Ba$_{3}$Al$_{3}$SiGe$_{2}$ (R32, No. 155), +4.5% (0001) biaxial strain by DFT-PBE (remark: doubtful) => E(ε) − E(0) 35.75 meV/atom